Calculated properties

yttrium palladium boride (Y2Pd6B) (space group Fm-3m, no. 225) was studied in r²SCAN, where its atomic volume equals 16 Å³/atom.
rubidium lutetium mercury fluoride (RbLuHgF6) (space group P-6, no. 174) was studied in r²SCAN, where its atomic volume equals 14 Å³/atom.
Within r2SCAN+U, V2SiO4 (space group Fd-3m, no. 227) is found to have a net magnetic moment μ of 0.0 μ_B/atom.
CaLuAlO4 (space group Aem2) was studied in r²SCAN, where its net magnetic moment μ equals 0.0 μ_B/atom.
Within GW (G0W0 from HSE06), KNH2 (space group P21/m, no. 11) (start: HSE06) is found to have a calculated electronic band gap of 5.5 eV.
Within r2SCAN, harmonic, gallium tantalum oxide (GaTaO4) (space group Cmmm, no. 65) (element: Ta) is found to have a lowest Γ-point optical phonon frequency (r2SCAN, negative if imaginary) of 89 cm-1, a highest Γ-point phonon frequency without LO-TO splitting (r2SCAN) of 838 cm-1, a r2SCAN frequency of the softest cell-doubling mode (imaginary shown as negative) of 32 cm-1, a phonon ω_min (r2SCAN, negative if imaginary, else 0) of 0 cm-1, a max. phonon freq. (r2SCAN) of 839 cm-1 and a mean vibrational frequency from the r²SCAN functional of 379 cm-1.
NaTeO2Cl (space group P21/m) was studied in HSE06, where its net magnetic moment μ equals 0.0 μ_B/atom.
TlCuFe2O4 (space group R-3) was studied in r2SCAN+rVV10, where its atomic volume equals 16 Å³/atom.
Within r2SCAN+rVV10, cobalt ruthenium phosphide (CoRuP) (space group P4/nmm, no. 129) is found to have a net magnetic moment μ of 0.6 μ_B/atom.
Zn2SiTe4 (space group I-4) was studied in r²SCAN, where its mass per unit volume equals 5.34 g/cm^3, its signed distance to the hull of all other phases (positive above) equals 21 meV per atom and its cohesive energy of the solid equals 2.73 eV/atom.
strontium platinum germanide (SrPt2Ge2) (space group I4/mmm, no. 139) was studied in r²SCAN, where its heat of formation equals -0.8 eV/atom.
Within optB86b-vdW, LiSnN (space group P63mc) is found to have a net magnetic moment μ of 0.0 μ_B/atom.